Relaxed structures from a DFT study of trisilylamine adsorbed on fluorinated bixbyite In2O3(111), with 3.4 bridging F per nm²

They can include metastable forms and reference structures, such as a clean host or a free molecule. Learned potentials proposed many of the starting structures, and made any amorphous part.

A slab (F12H9In48NO66Si3), relaxed in r2SCAN+rVV10 with the first 43 atoms held:
139
Lattice="14.3236 0 0 -7.1618 12.4046 0 0 0 30" pbc="T T F"
F 4.151 0.143 5.001
F 12.12 3.526 5
F 5.206 8.733 5
F -0.077 6.39 5.285
F 1.662 9.144 5.285
F -1.592 9.274 5.285
O 3.451 6.006 5.653
O -3.689 6.41 5.653
O 0.231 12.391 5.653
O 8.844 3.03 5.839
O 5.36 3.228 5.839
O 7.274 6.145 5.839
O 10.521 0.148 5.889
O 2.026 3.216 5.889
O 8.93 9.039 5.889
In -1.907 5.341 6.19
In 3.485 8.084 6.189
In -1.586 11.382 6.19
In 3.672 1.929 6.34
In 7.034 1.99 6.258
In 10.812 2.217 6.339
In 9.079 5.097 6.258
In 5.365 5.315 6.258
In 6.994 8.256 6.339
In -0.003 8.269 6.433
In 1.715 5.209 6.535
In -3.512 8.311 6.535
In 1.789 11.287 6.535
In 0.351 2.24 6.654
In -5.401 10.977 6.654
In 5.042 11.591 6.654
O 1.878 0.639 6.799
O 12.827 1.309 6.797
O 6.772 10.455 6.797
O -0.246 4.362 7.107
O 3.502 10.012 7.106
O -3.265 10.432 7.107
O 5.278 0.785 7.202
O 11.001 4.179 7.202
O 5.2 7.438 7.201
O -1.668 7.31 7.318
O 1.661 7.307 7.317
O -0.001 10.191 7.318
O 7.313 2.263 8.323
O 5.467 4.962 8.338
O 8.712 5.225 8.331
O 10.545 1.83 8.525
O 3.485 2.356 8.532
O 7.457 8.218 8.554
O 1.931 4.88 8.712
O -3.916 8.287 8.726
O 1.971 11.638 8.704
O 0.299 2.027 8.833
O -5.564 11.14 8.829
O 5.251 11.644 8.826
In 2.061 0.875 9.145
In 12.544 1.345 9.129
In 6.871 10.19 9.13
In 5.42 1.307 9.202
In 10.484 4.01 9.186
In 5.575 7.068 9.209
In -0.003 4.155 9.337
In -3.573 10.342 9.301
In 3.563 10.322 9.311
In 7.173 4.148 9.372
In 8.744 1.194 9.451
In 3.827 4.23 9.461
In 1.77 6.916 9.491
In 8.905 6.994 9.516
In -2.06 7.395 9.487
In 0.271 10.486 9.471
O -0.311 6.249 9.839
O 1.896 9.016 9.793
O -1.61 9.535 9.786
O -1.925 3.371 9.912
O 5.183 9.042 9.928
O -3.262 12.389 9.911
O 6.875 0.061 10.097
O 10.805 5.9 10.07
O 3.776 6.423 10.12
O 5.611 3.06 10.382
O 8.888 3.317 10.383
O 7.044 6.074 10.403
O 12.649 0.917 11.271
O 1.663 0.964 11.295
O 7.156 10.481 11.269
O 9.115 0.829 11.454
O 0.271 3.933 11.532
O 3.348 4.082 11.465
O -3.906 10.244 11.484
O 3.612 10.646 11.517
O 9.132 7.47 11.62
O 1.511 6.957 11.801
O -1.981 7.597 11.789
O 0.366 10.232 11.76
In 2.085 9.077 11.999
In -1.766 9.698 11.974
In -1.673 2.97 12.067
In -0.365 6.074 12.101
In 5.35 9.396 12.092
In -3.656 12.377 12.074
In 10.635 6.088 12.204
In 7.16 12.398 12.152
In 7.313 0.003 12.296
In 3.508 6.056 12.312
In 10.824 0.15 12.441
In 1.903 2.937 12.436
In 8.714 9.369 12.375
In 8.951 2.886 12.457
In 5.239 3.167 12.46
In 7.275 6.279 12.493
O -2.04 4.915 12.661
O -1.789 11.662 12.705
O 3.801 8.127 12.755
O 7.036 2.094 12.878
O 8.909 4.975 12.874
O 5.468 5.241 12.885
O 3.656 1.856 13.015
O 10.894 2.205 13.008
O 6.946 8.324 12.992
F 0.03 1.851 13.32
F -5.598 11.396 13.331
F 5.504 11.477 13.311
F 1.934 11.886 13.629
F 2.212 4.76 13.653
F -3.794 8.814 13.913
H 0.959 8.847 13.985
H -1.554 9.118 13.981
H -3.202 6.675 14.122
N -0.76 6.864 14.406
Si -2.365 7.901 14.454
H -0.268 4.212 14.642
Si 0.621 7.781 14.988
H 1.803 6.91 15.138
Si -0.936 5.345 15.32
H -2.363 5.062 15.575
H -2.53 8.096 15.912
H 0.312 8.502 16.245
H -0.253 5.552 16.628

A slab (F12H9In48NO66Si3), relaxed in r2SCAN+rVV10 with the first 43 atoms held:
139
Lattice="14.3236 0 0 -7.1618 12.4046 0 0 0 30" pbc="T T F"
F 4.151 0.143 5.001
F 12.12 3.526 5
F 5.206 8.733 5
F -0.077 6.39 5.285
F 1.662 9.144 5.285
F -1.592 9.274 5.285
O 3.451 6.006 5.653
O -3.689 6.41 5.653
O 0.231 12.391 5.653
O 8.844 3.03 5.839
O 5.36 3.228 5.839
O 7.274 6.145 5.839
O 10.521 0.148 5.889
O 2.026 3.216 5.889
O 8.93 9.039 5.889
In -1.907 5.341 6.19
In 3.485 8.084 6.189
In -1.586 11.382 6.19
In 3.672 1.929 6.34
In 7.034 1.99 6.258
In 10.812 2.217 6.339
In 9.079 5.097 6.258
In 5.365 5.315 6.258
In 6.994 8.256 6.339
In -0.003 8.269 6.433
In 1.715 5.209 6.535
In -3.512 8.311 6.535
In 1.789 11.287 6.535
In 0.351 2.24 6.654
In -5.401 10.977 6.654
In 5.042 11.591 6.654
O 1.878 0.639 6.799
O 12.827 1.309 6.797
O 6.772 10.455 6.797
O -0.246 4.362 7.107
O 3.502 10.012 7.106
O -3.265 10.432 7.107
O 5.278 0.785 7.202
O 11.001 4.179 7.202
O 5.2 7.438 7.201
O -1.668 7.31 7.318
O 1.661 7.307 7.317
O -0.001 10.191 7.318
O 7.308 2.26 8.323
O 5.474 4.967 8.34
O 8.73 5.243 8.341
O 10.545 1.839 8.521
O 3.487 2.354 8.533
O 7.461 8.216 8.569
O 1.948 4.878 8.702
O -3.914 8.283 8.732
O 1.961 11.64 8.702
O 0.294 2.018 8.823
O -5.565 11.137 8.829
O 5.247 11.65 8.823
In 2.063 0.872 9.141
In 12.534 1.352 9.125
In 6.867 10.192 9.129
In 5.42 1.3 9.206
In 10.49 4.045 9.199
In 5.588 7.071 9.213
In 0.008 4.136 9.299
In -3.582 10.334 9.319
In 3.555 10.335 9.302
In 8.748 1.2 9.449
In 7.181 4.151 9.37
In 3.839 4.228 9.463
In 1.79 6.921 9.468
In -2.064 7.394 9.491
In 0.254 10.485 9.473
In 8.917 6.997 9.562
O -0.296 6.243 9.775
O 1.877 9.024 9.788
O -1.616 9.528 9.814
O -1.925 3.389 9.907
O 5.164 9.048 9.909
O -3.265 12.382 9.915
O 6.878 0.05 10.104
O 10.822 5.917 10.142
O 3.779 6.433 10.125
O 5.614 3.058 10.379
O 8.89 3.308 10.365
O 7.051 6.068 10.413
O 12.632 0.942 11.261
O 1.658 0.99 11.278
O 7.123 10.521 11.263
O 9.113 0.831 11.453
O 0.283 3.916 11.474
O 3.353 4.092 11.466
O -3.924 10.23 11.51
O 3.594 10.66 11.505
O 9.139 7.496 11.654
O 1.493 6.958 11.802
O -1.883 7.577 11.824
O 0.352 10.203 11.833
In -0.33 6.007 11.959
In 2.075 9.078 11.977
In -1.784 9.678 12.013
In -0.018 0.033 12.139
In -1.685 2.995 12.061
In 5.304 9.41 12.068
In -3.673 12.369 12.082
In 7.314 0.009 12.307
In 3.508 6.056 12.321
In 10.688 6.195 12.331
In 10.822 0.167 12.447
In 1.908 2.936 12.423
In 8.954 2.9 12.442
In 8.638 9.397 12.388
In 5.243 3.167 12.46
In 7.286 6.28 12.506
O -1.971 4.956 12.695
O -1.786 11.674 12.689
O 8.947 4.973 12.845
O 3.754 8.134 12.76
O 7.042 2.103 12.876
O 5.468 5.239 12.891
O 6.857 8.32 12.913
O 3.658 1.857 13.007
O 10.895 2.23 13.001
F 0.013 1.908 13.303
F -5.609 11.494 13.301
F 5.479 11.523 13.307
F 2.151 4.763 13.623
F 1.938 11.913 13.637
H -2.522 9.375 13.872
F -4.676 8.892 14.233
N -3.474 6.713 14.69
H 8.115 6.762 14.653
H -0.831 5.974 14.802
Si -3.02 8.448 14.98
H 11.774 4.261 15.231
Si -2.165 5.68 15.375
Si 9.288 6.304 15.447
H -1.592 8.128 15.376
H 9.222 4.852 15.705
H -3.494 9.102 16.216
H 9.201 7.038 16.733
H -2.108 5.996 16.827

A slab (F12H9In48NO66Si3), relaxed in r2SCAN+rVV10 with the first 43 atoms held:
139
Lattice="14.3236 0 0 -7.1618 12.4046 0 0 0 30" pbc="T T F"
F 4.151 0.143 5.001
F 12.12 3.526 5
F 5.206 8.733 5
F -0.077 6.39 5.285
F 1.662 9.144 5.285
F -1.592 9.274 5.285
O 3.451 6.006 5.653
O -3.689 6.41 5.653
O 0.231 12.391 5.653
O 8.844 3.03 5.839
O 5.36 3.228 5.839
O 7.274 6.145 5.839
O 10.521 0.148 5.889
O 2.026 3.216 5.889
O 8.93 9.039 5.889
In -1.907 5.341 6.19
In 3.485 8.084 6.189
In -1.586 11.382 6.19
In 3.672 1.929 6.34
In 7.034 1.99 6.258
In 10.812 2.217 6.339
In 9.079 5.097 6.258
In 5.365 5.315 6.258
In 6.994 8.256 6.339
In -0.003 8.269 6.433
In 1.715 5.209 6.535
In -3.512 8.311 6.535
In 1.789 11.287 6.535
In 0.351 2.24 6.654
In -5.401 10.977 6.654
In 5.042 11.591 6.654
O 1.878 0.639 6.799
O 12.827 1.309 6.797
O 6.772 10.455 6.797
O -0.246 4.362 7.107
O 3.502 10.012 7.106
O -3.265 10.432 7.107
O 5.278 0.785 7.202
O 11.001 4.179 7.202
O 5.2 7.438 7.201
O -1.668 7.31 7.318
O 1.661 7.307 7.317
O -0.001 10.191 7.318
O 7.32 2.231 8.345
O 5.448 4.942 8.335
O 8.74 5.215 8.347
O 7.437 8.22 8.538
O 10.552 1.868 8.563
O 3.48 2.33 8.555
O 1.94 4.878 8.718
O -3.906 8.272 8.724
O 1.971 11.646 8.731
O 5.253 11.648 8.85
O 0.276 2.032 8.861
O -5.557 11.133 8.856
In 12.531 1.344 9.124
In 6.875 10.188 9.143
In 2.054 0.865 9.162
In 5.424 1.275 9.216
In 10.491 4.065 9.206
In 5.568 7.056 9.201
In 0.004 4.159 9.281
In -3.577 10.325 9.329
In 3.569 10.311 9.291
In 7.149 4.131 9.35
In -2.061 7.383 9.44
In 8.768 1.196 9.49
In 3.826 4.205 9.473
In 1.818 6.932 9.452
In 8.876 6.996 9.458
In 0.261 10.479 9.473
O -0.292 6.264 9.806
O 1.878 9.028 9.807
O 5.18 9.026 9.931
O -1.603 9.487 9.865
O -1.927 3.414 9.974
O -3.261 12.369 9.966
O 3.78 6.414 10.141
O 6.911 0.051 10.175
O 10.88 5.917 10.215
O 5.607 3.032 10.402
O 8.879 3.35 10.388
O 7 6.021 10.396
O 1.621 0.994 11.333
O 12.561 0.959 11.336
O 7.12 10.487 11.316
O 3.329 4.079 11.486
O 8.983 7.529 11.455
O 3.624 10.614 11.512
O 9.175 0.952 11.553
O 0.244 4.004 11.553
O -3.884 10.202 11.563
O 1.549 6.971 11.815
O 0.378 10.208 11.899
In -1.587 2.988 12.028
In -0.281 6.079 11.957
O -1.871 7.531 11.979
In 2.11 9.07 11.993
In -1.762 9.668 12.045
In 5.355 9.342 12.086
In -3.662 12.351 12.125
In 7.132 12.398 12.177
In 3.53 6.05 12.333
In 10.576 6.447 12.311
In 7.319 0.004 12.353
In 10.827 0.073 12.444
In 8.825 3.009 12.431
In 1.906 2.933 12.469
In 5.21 3.156 12.476
In 7.256 6.297 12.474
In 8.696 9.345 12.452
O 3.795 8.119 12.797
O -1.783 11.631 12.786
O 7.017 2.098 12.937
O 9.005 5.079 12.92
O 5.473 5.223 12.91
O 6.916 8.308 13.05
O 3.645 1.839 13.051
O -1.96 4.943 13.096
O 10.911 2.32 13.178
F -0.058 1.937 13.348
F -5.604 11.428 13.366
F 5.46 11.601 13.399
F 2.13 4.751 13.664
F -4.223 8.164 13.694
F 2.004 11.936 13.701
H 11.015 2.54 14.117
H 0.023 7.374 14.374
H -1.691 9.071 14.436
Si -1.861 5.017 14.761
H -0.478 4.65 15.137
Si -1.141 7.886 15.162
N -2.279 6.589 15.307
H 11.482 4.067 15.353
H 9.409 6.289 15.569
Si -3.736 6.857 16.258
H -3.851 8.313 16.491
H -0.673 8.357 16.486
H 10.745 6.17 17.566
